{"compound": "cubic potassium zinc fluoride (100)/hexagonal tungsten disulfide (0001) interface", "method": "r²SCAN+rVV10", "work of separation per unit area [J/m2]": 0.442, "closest atomic contact across the interface [Å]": 2.74, "interfacial dipole shift [eV]": 0.292}